Compound, Symmetry, Method, γ_surf [J/m2]
ordered ScSe0.5S0.5 (10-10) surface, P-6m2, r²SCAN, 0.9
BaPTe3 (10-1) surface, P21/c, r²SCAN, 0.2